First-principles data

r²SCAN predicts that CsTaW2N6 (I41/amd) has a mean atomic volume of 24.2 Å3/atom.
r2SCAN+rVV10 predicts that the (102) surface of La2BiO2 (I4/mmm) has a surface energy per unit area of 0.89 J m-2.